Simulation summary

formula & symmetry & theory & electronic density of states near the Fermi level (within about 0.4 eV) [states/eV per atom] \\
\hline
AuCu$_5$Ga$_2$ & I4/mmm & r²SCAN+SOC & 0.282 \\